When a single Cu adatom on hydroxylated α-Al2O3(0001), with 15.3 bridging OH per nm² (unreacted with the surface) is calculated with PBEsol (remark: the same calculation in r2SCAN+rVV10 missed its lab check), the −E_ads, relative to the free atom (positive for stable adsorption) is 0.94 eV. We ran r2SCAN+rVV10 on an individual Au atom on an uncovered AlN(10-10) substrate (unreacted with the surface) (remark: this method missed its lab check) and found that its −E_ads, relative to the free atom (positive for stable adsorption) is 2.43 eV. When a single In adatom on bare ZrN(100) (unreacted with the surface) is calculated with RPBE (remark: the same calculation in r2SCAN+rVV10 missed its lab check), the −E_ads, relative to the free atom (positive for stable adsorption) is 1.61 eV. When a single Ti adatom on Si(100)-(2×1), with one H on each dimer atom (including any reaction with the surface) is calculated with PBEsol (remark: the same calculation in r2SCAN+rVV10 missed its lab check; an atom lies within the surface; it reacts with the surface, and a lower structure may well be missing), the −E_ads, relative to the free atom (positive for stable adsorption) is 4.09 eV.